zinc-blende gallium bismuthide, gap: HSE06, wavelength: 322, period: 100, width: 30, height: 150 by r2SCAN+rVV10, with independent particles → thin-film refractive index (n) at λ = 322 nm 2.75, thin-film extinction coefficient (k) at λ = 322 nm 3.70